Calculated properties

[Boltzmann equation in r²SCAN] La₃Al₅O₁₂ garnet: off-diagonal share of the lattice thermal conductivity at 300 K from r2SCAN Boltzmann transport = 12.80 %, max-to-min anisotropy ratio of the phonon thermal conductivity at 300 K from r²SCAN BTE calculations = 1.00, smallest eigenvalue of the κL tensor at 300 K (r2SCAN-BTE) = 7.52 W/m·K, mean relative phonon linewidth at 300 K (BTE, r2SCAN) = 1.40 %, orientation-averaged phonon thermal conductivity at 300 K from r²SCAN Boltzmann transport calculations = 7.52 W/m·K, mean phonon thermal conductivity κph at 300 K and 20 nm grain size calculated with the r2SCAN functional = 2.41 W/m·K
[Boltzmann equation in r²SCAN] LiNiMnO4 [Imma]: off-diagonal share of the lattice thermal conductivity at 300 K from r2SCAN Boltzmann transport = 1.62 %, mean phonon Γ/ω (r2SCAN, 300 K) = 0.8 %
[Boltzmann equation in r²SCAN+rVV10] Cu2MgGeTe4 [I-42m]: off-diagonal share of the lattice thermal conductivity at 300 K from r2SCAN Boltzmann transport = 1.00 %, max-to-min anisotropy ratio of the phonon thermal conductivity at 300 K from r²SCAN BTE calculations = 1.28, smallest eigenvalue of the κL tensor at 300 K (r2SCAN-BTE) = 5.22 W/m·K, mean relative phonon linewidth at 300 K (BTE, r2SCAN) = 1.30 %, direction-averaged lattice thermal conductivity κL at 300 K from dispersion-corrected r2SCAN = 6.19 W/m·K
[Boltzmann equation in r²SCAN] CaBi₄O₉ [#13]: off-diagonal share of the lattice thermal conductivity at 300 K from r2SCAN Boltzmann transport = 29.16 %, max-to-min anisotropy ratio of the phonon thermal conductivity at 300 K from r²SCAN BTE calculations = 1.35, smallest eigenvalue of the κL tensor at 300 K (r2SCAN-BTE) = 1.38 W/m·K, mean relative phonon linewidth at 300 K (BTE, r2SCAN) = 4.33 %, orientation-averaged phonon thermal conductivity at 300 K from r²SCAN Boltzmann transport calculations = 1.56 W/m·K
[Boltzmann equation in r²SCAN] InAl2P3 [Cc]: off-diagonal share of the lattice thermal conductivity at 300 K from r2SCAN Boltzmann transport = 0.00 %, max-to-min anisotropy ratio of the phonon thermal conductivity at 300 K from r²SCAN BTE calculations = 1.21, r2SCAN phonon thermal conductivity κph in the direction of poorest heat conduction at 300 K = 21.6 W/m·K, mean relative phonon linewidth at 300 K (BTE, r2SCAN) = 0.50 %, orientation-averaged phonon thermal conductivity at 300 K from r²SCAN Boltzmann transport calculations = 24.32 W/m·K
[Boltzmann equation in r²SCAN+rVV10] Cu₂CdGeTeSe₃ [#8]: off-diagonal share of the lattice thermal conductivity at 300 K from r2SCAN Boltzmann transport = 2.69 %, max-to-min anisotropy ratio of the phonon thermal conductivity at 300 K from r²SCAN BTE calculations = 1.22, smallest eigenvalue of the κL tensor at 300 K (r2SCAN-BTE) = 3.30 W/m·K, mean phonon Γ/ω (r2SCAN+vdW, 300 K) = 3.2 %, orientation-averaged phonon thermal conductivity at 300 K from r²SCAN Boltzmann transport calculations = 3.74 W/m·K
[Boltzmann equation in r²SCAN] LiNbO3-type MgTiO3 [R3c]: off-diagonal share of the lattice thermal conductivity at 300 K from r2SCAN Boltzmann transport = 4.13 %, max-to-min anisotropy ratio of the phonon thermal conductivity at 300 K from r²SCAN BTE calculations = 1.04, smallest eigenvalue of the κL tensor at 300 K (r2SCAN-BTE) = 12.19 W/m·K, mean relative phonon linewidth at 300 K (BTE, r2SCAN) = 1.30 %, orientationally averaged κ_lat at 300 K from r2SCAN = 12.56 W/m·K; vs observed: MgTiO3 (R-3): thermal conductivity = 7.53 W/(m K) (commercial dielectric ceramic grade)
[Boltzmann equation in r²SCAN] Cu₂SiS₃ [#36]: off-diagonal share of the lattice thermal conductivity at 300 K from r2SCAN Boltzmann transport = 2.05 %, max-to-min anisotropy ratio of the phonon thermal conductivity at 300 K from r²SCAN BTE calculations = 1.09, smallest eigenvalue of the κL tensor at 300 K (r2SCAN-BTE) = 5.39 W/m·K, mean relative phonon linewidth at 300 K (BTE, r2SCAN) = 3.06 %, orientation-averaged phonon thermal conductivity at 300 K from r²SCAN Boltzmann transport calculations = 5.65 W/m·K; vs observed: thermal conductivity = 2.3 W/(m K) (high-temperature form, 300 K)
[Boltzmann equation in r²SCAN+rVV10] K2CuNbS4 [Fddd]: off-diagonal share of the lattice thermal conductivity at 300 K from r2SCAN Boltzmann transport = 19.64 %, max-to-min anisotropy ratio of the phonon thermal conductivity at 300 K from r²SCAN BTE calculations = 3.38, smallest eigenvalue of the κL tensor at 300 K (r2SCAN-BTE) = 0.48 W/m·K, mean relative phonon linewidth at 300 K (BTE, r2SCAN) = 5.08 %, orientation-averaged phonon thermal conductivity at 300 K from r²SCAN Boltzmann transport calculations = 0.91 W/m·K, direction-averaged lattice thermal conductivity κL for 20 nm grains at 300 K from dispersion-corrected r2SCAN = 0.657 W/m·K
[Boltzmann equation in r²SCAN] LaY3Sc4O12 [Pm]: off-diagonal share of the lattice thermal conductivity at 300 K from r2SCAN Boltzmann transport = 20.23 %, max-to-min anisotropy ratio of the phonon thermal conductivity at 300 K from r²SCAN BTE calculations = 1.10, smallest eigenvalue of the κL tensor at 300 K (r2SCAN-BTE) = 2.84 W/m·K, mean phonon Γ/ω (r2SCAN, 300 K) = 3.5 %, orientation-averaged phonon thermal conductivity at 300 K from r²SCAN Boltzmann transport calculations = 2.99 W/m·K
[Boltzmann equation in r²SCAN] BaNd₂ZnS₅ [#140]: off-diagonal share of the lattice thermal conductivity at 300 K from r2SCAN Boltzmann transport = 19.00 %, max-to-min anisotropy ratio of the phonon thermal conductivity at 300 K from r²SCAN BTE calculations = 1.04, smallest eigenvalue of the κL tensor at 300 K (r2SCAN-BTE) = 1.37 W/m·K, mean relative phonon linewidth at 300 K (BTE, r2SCAN) = 3.70 %, orientationally averaged κ_lat at 300 K from r2SCAN = 1.4 W/m·K
[Boltzmann equation in r²SCAN+rVV10] VS₃ [#11]: off-diagonal share of the lattice thermal conductivity at 300 K from r2SCAN Boltzmann transport = 1.80 %, mean relative phonon linewidth at 300 K (BTE, r2SCAN) = 2.03 %